{"compound": "Cs2CaF4", "space_group": "I4/mmm", "system": "(001) surface, 7.4 Å film", "method": "DFT-LDA", "electron affinity (EA) [eV]": 0.83}
{"compound": "MoW6 (0 1 0)", "space_group": "#69", "system": "d_slab = 8.9 Å", "method": "DFT (PBEsol)", "workfunction [eV]": 4.90}
{"compound": "Zn2AgMg", "space_group": "#119", "system": "neutral Ag on the Mg site (AgMg), 32-atom supercell, elemental reference states", "method": "r2SCAN+SOC", "remark": "doubtful: it includes the strain energy of another functional's geometry", "defect formation enthalpy ΔHf [eV]": 0.23}
{"compound": "HfZrCS", "space_group": "P-3m1", "system": "Te substituting for S, 1 in 8", "method": "r2SCAN meta-GGA", "cell parameter a [Å]": 3.424, "cell parameter along the c axis [Å]": 12.26, "⟨dNN⟩ (dopant site, 6-fold coordination) [Å]": 2.801, "change in cell volume per atom [%]": 2.435}
{"compound": "Ni3V", "space_group": "#194", "method": "HSEsol", "K0 [GPa]": 260}
{"compound": "Ir2ZrSi", "system": "film, in (001) orientation,, ≈10-Å-thick layer with the outermost Ir substituted by Ni, indices in the ordered crystal's lattice basis", "method": "DFT (PBEsol)", "electronic density of states near the Fermi level (within about 0.2 eV) [states/eV per atom]": 0.554}
{"compound": "Cu3KRb2As2", "space_group": "#166", "system": "neutral Rb self-interstitial (Rb_i), 32-atom supercell, elemental reference states", "method": "PET-MAD-S 1.6 (machine-learned potential)", "defect formation enthalpy ΔHf [eV]": 1.08}
{"compound": "CrBaS2 (1 0 0)", "space_group": "#129", "system": "d_slab = 6.8 Å", "method": "HISS", "remark": "doubtful", "electron affinity (EA) [eV]": 2.47}